Simulation summary

Compound; Space group; Case; Theory; Remark; Result
adsorbed NH2 on Si-terminated CoSi2(111); -; -; rev-vdW-DF2; this method missed its lab check; reaction energy of formation from gaseous NH3 and gaseous H2 -0.86 eV
InGaZnO4; P2/m; Hf on In's site next to a vacancy of Zn, Ga and Zn ordered in rows, charge 0, spin 1/2, on the In site with 6 O at a mean 2.19 Å, about C1 symmetry, nucleus: Zn with 4 O at 1.97 to 1.99 Å, 1.99 Å from the atom with the most spin; r²SCAN on HSE06 geometries; this charge is never the stable one; "⁶⁷Zn quadrupolar coupling constant CQ 10.1 MHz; atomic spin population (Voronoi partitioning) 0.006 electrons"
amorphous SiO2 with 4.1 OH per nm²; -; band of the antisymmetric Si-Cl stretch of Cl bonded to Si (one mode per cell) at the reacting site before the step O-SiHCl2* + H2O → O-SiHCl(OH)* + HCl (earlier: SiHCl3 binds at O-H and loses Cl as HCl), 1.5 nm² cell; r²SCAN+rVV10; one small patch, and a learned potential made the glass; "d_avg of the bonds involved in the stretching mode 2.037 Å; Cartesian harmonic force constant k coupling the two atoms along their bond 15.3 eV/Å²"
gas-phase ion-pair formation e⁻ + SiCl2(SMe) → SiCl(SMe)⁺ + Cl⁻ + e⁻; -; -; ωB97M-V//ωB97X-D3(BJ); not checked against measurements; thermochemical reaction threshold ΔE(0 K) 7.93 eV
the aqueous cleavage of the Si-C bond of Si(OH)2F-CH3 (a cluster model of a low-k organosilicate) by F⁻; -; 3 further explicit waters, etchant at 1 mol/L, associative path; LC-ωPBE-D3(BJ)/SMD//B3LYP-D4; "this method missed its lab check; the change with temperature is unreliable"; log10 of the Eyring rate constant per bond (s⁻¹) at 80 °C and 1 M etchant -16.8
isolated Fe⁰–Mo⁰ atom pair; -; different orbitals for different spins, lowest state found; scalar-relativistic LDA; unlike r2SCAN's; net number of unpaired electrons at 1.1 Å 2
gaseous Si(O)Me2⁺; -; doublet, cation of: dimethyloxosilicon; ωB97X-D3(BJ); -; "Si–O interatomic distance 1.617 Å; distance from the silicon centre to a ligand carbon atom 1.822 Å; bond angle ∠(C–Si–C) 130 °; C–Si–O valence angle 115 °"
pristine (110) facet of W; -; ordered monolayer of the alcohol C4H10O (R-OH → RO* + ½ H2, R = butyl), grafting density 4.72 molecules/nm², 1 per simulation cell; r²SCAN+rVV10 on rev-vdW-DF2 geometries; not checked against measurements; "grafting energy per molecule from the vapour onto the ungrafted surface (favourable when negative) -1.80 eV; bare-substrate work function 5.02 eV"
gaseous HNEt2; -; name: diethylamine; CCSD(T)//ωB97X-D3(BJ); -; "ionization energy without geometry relaxation 8.78 eV; first adiabatic ionization energy 8.06 eV"
gaseous Si(NMe2)3(OMe); -; name: tris(dimethylamino)(methoxy)silane; ωB97X-D3(BJ); -; "Si partial atomic charge (Hirshfeld) 0.48 e; Hirshfeld fragment charge of each dimethylamide ligand -0.11 e; Hirshfeld (stockholder) charge of coordinated methoxide -0.15 e"
the reaction Mo(NH2)(OH)* → Mo(NH)(OH)* + H* on Mo/N-terminated β-Mo2N(001); -; -; harmonic transition-state theory on rev-vdW-DF2; "this method missed its lab check on barriers; the program warned about an electronic state"; "decadic logarithm of the forward rate coefficient in s⁻¹ at 200 °C 3.4; decadic logarithm of the forward rate coefficient in s⁻¹ at 300 °C 5.2; decadic logarithm of the forward rate coefficient in s⁻¹ at 400 °C 6.4; log10 of the site-normalized backward rate constant in s⁻¹ at unit coverages, 300 °C 1.4"
H-transfer step from adsorbed CH3CH(CH)NC(CH3)NCH(CH)CH3 to the Co(0001) surface, CH3CH(CH)NC(CH3)NCH(CH)CH3* → CH3CH(C)NC(CH3)NCH(CH)CH3* + H*; -; -; harmonic transition-state theory on optB88-vdW//rev-vdW-DF2; the same calculation in rev-vdW-DF2 missed its lab check on barriers; "decadic logarithm of the forward rate coefficient in s⁻¹ at 200 °C 8.8; decadic logarithm of the forward rate coefficient in s⁻¹ at 300 °C 9.6; decadic logarithm of the forward rate coefficient in s⁻¹ at 400 °C 10.2; log10 of the site-normalized backward rate constant in s⁻¹ at unit coverages, 300 °C 8.3"
rutile (TiO2); -; titanium-site silver, total magnetization (μB): 0 for q = +1, 1 for q = 0; HSE06 hybrid DFT; "the same atoms are lower as another defect; depends on the cell's size"; "mass-weighted lattice relaxation ΔQ between the +1 and 0 charge states 2.24 amu^½ Å; largest atomic displacement between the +1 and 0 charge states 0.13 Å"
bare Ru(0001); -; "reaction RuO4 → RuO3* + O* at a full inhibitor layer of (dimethylamino)trimethylsilane (bound by SiMe3(NMe2) → SiC5H14N* + ½ H2; 1.9 per nm²), 1.57 nm² cell"; rev-vdW-DF2//r²SCAN+rVV10; "not checked against measurements; from a constrained structure, not a true saddle; the inhibitors move aside, over an unknown barrier"; "transition-state energy referenced to the reactants at infinite separation -3.70 eV; shift of the transition-state energy by the inhibitor, inhibited less uninhibited surface, each at its best site 0.84 eV"
an isolated pair of neutral Mn and Sn atoms; -; lowest electronic state found, relative to the separate atoms; scalar-relativistic Hartree-Fock; not checked against measurements; "interaction energy at a separation of 0.7 Å 619.1 eV; interaction energy at a separation of 0.8 Å 383.0 eV; interaction energy at a separation of 0.9 Å 250.5 eV; interaction energy at a separation of 1 Å 166.9 eV; interaction energy at a separation of 1.1 Å 112.7 eV; interaction energy at a separation of 1.2 Å 76.48 eV"
amorphous Al2O3 with 7.2 OH per nm²; -; reaction SiMe3(NMe2) → SiMe3* + NMe2* (SiMe3(NMe2) = (dimethylamino)trimethylsilane), 1.11 nm² cell; r²SCAN+rVV10; "one patch of a glass that a learned potential made; the slab has a lower form"; "transition-state Bader charge of the reacting O atom -1.57 e; transition-state Bader charge of the reacting Al atom 2.58 e; transition-state Bader charge of the reacting Si atom 2.95 e; transition-state Bader charge of the reacting N atom -1.39 e"
T-phase (P42/nmc) ZrO2 (001) film with 6 layers of metal ions and vacuum on both sides; -; bare slab, Miller indices for a 3.6 × 3.6 × 5.2 Å cell; r²SCAN+rVV10; not checked against measurements; "average net cation charge from Bader analysis in cation layer 1 from the surface, mean of both surfaces 2.60 e; average net cation charge from Bader analysis in cation layer 2 from the surface, mean of both surfaces 2.67 e; average net cation charge from Bader analysis in cation layer 3 from the surface, mean of both surfaces 2.68 e"
B20 RuSi; -; molybdenum at an interstitial site; HSE06 hybrid DFT; "a lower state may be missing; a further charge may be stable; a charge may not be stable; this method missed its lab check"; upper limit of the stable charge-state range 3 e
the aqueous cleavage of the Si-N bond of Si(NH2)3-NHSi(CH3)3 (a cluster model of SiCN) by OH⁻; -; 3 further explicit waters, etchant at 1 mol/L, associative path; ωB97M-V/SMD//B3LYP-D4; "this method missed its lab check; the change with temperature is unreliable; ωB97M-V's Si-N barriers are far below those from measured etch rates"; "activation free energy at 80 °C (largest rise from the reactants or any earlier minimum) 83.4 kJ/mol; log10 of the Eyring rate constant per bond (s⁻¹) at 80 °C and 1 M etchant 0.5"
reaction of adsorbed Al(N(CH3)2)3 with adsorbed ScI3 to give adsorbed Al(N(CH3)2)3I and ScI2 on the Al/Sc-terminated (111) surface of Al3Sc; -; -; harmonic transition-state theory on r²SCAN+rVV10//rev-vdW-DF2; the same calculation in rev-vdW-DF2 missed its lab check on barriers; "log10 of the site-normalized forward rate constant in s⁻¹ at unit coverages, 200 °C -1.8; log10 of the site-normalized forward rate constant in s⁻¹ at unit coverages, 300 °C 0.6; log10 of the site-normalized forward rate constant in s⁻¹ at unit coverages, 400 °C 2.2; log10 of the site-normalized backward rate constant in s⁻¹ at unit coverages, 300 °C 12.0"
mono-F-terminated Si(100)-(2×1) (one F bonded to each dimer atom); -; "etch step (*Si)2(*SiF)GeF + HF(g) → (*Si)2GeF2 + *SiHF (HF breaking the Ge-Si dimer bond; Ge in place of the reacting Si atom), 1.18 nm² surface cell"; HSE06-D3(BJ)//r²SCAN+rVV10; r2SCAN+rVV10 missed its lab check on barriers; "forward activation barrier starting from the adsorbed reactant 1.65 eV; energy of the TS referenced to the separated reactants 1.30 eV; Eb,rev 1.84 eV"
[Ti(C5H7NO4)(OH)2(H2O)] dissolved in water; -; "distorted octahedral, singlet, ligand bound by 1 amine N and 2 carboxyl O; ligand, in any protonation state: L-glutamate"; ωB97M-V/SMD//B3LYP-D4 with no outer waters; -; "smallest Ti–O_carboxyl WBI 0.53; maximum bond order (Wiberg) between Ti and a coordinated carboxyl O 0.57; Ti–N(amino) WBI 0.31; smallest Ti–O(hydroxide) Wiberg bond index (WBI) 1.04; largest Ti–O(hydroxo) Wiberg bond index 1.05; Wiberg bond index for Ti–O(aqua) 0.36"
C2H2_ads → CHC_ads + H_ads on aluminum-terminated Al3Ta(110); -; -; r²SCAN+rVV10//rev-vdW-DF2; the same calculation in rev-vdW-DF2 missed its lab check; "activation barrier relative to the adsorbed reactant 1.29 eV; ETS relative to the gas-phase reactant -0.59 eV"
crystalline germanium (Fd-3m) doped to 1.4×10²¹ cm⁻³ with substitutional aluminum (3.12 atomic percent); -; regularly spaced neutral dopants, constrained to the pristine r2SCAN cell, no SO coupling, CBM assigned to the L point; HSE06 on r²SCAN geometries; not checked against measurements; Fermi energy measured down from the top of the valence band in the dopant-free host with as many holes and a uniform neutralizing background 0.492 eV